When TiIr3O8 (Immm, No. 71) is calculated with r²SCAN, the magnetic moment per atom is 0.00 μ_B/atom.
We ran r²SCAN on Sn5O9 (P2/m, No. 10) and found that its magnetic moment per atom is 0.00 μ_B/atom.
We ran r²SCAN on CdZnSe2 (P-4m2) and found that its magnetic moment per atom is 0.00 μ_B/atom.
We ran HSE on ScMgPtIn (F-43m, No. 216) and found that its magnetic moment per atom is 0.00 μ_B/atom.
We ran r²SCAN+rVV10 on ZrTe (P-6m2, No. 187) and found that its magnetic moment per atom is 0.00 μ_B/atom.
When InAlP2 (I212121, No. 24) is calculated with r²SCAN, the magnetic moment per atom is 0.00 μ_B/atom.
When MgV2N3 (R-3m) is calculated with r²SCAN (remark: the magnetic order is undecided), the magnetic moment per atom is 0.00 μ_B/atom.
We ran r²SCAN+rVV10 on Ge4Si3H2Se3Cl6 (P21/c, No. 14) and found that its magnetic moment per atom is 0.00 μ_B/atom.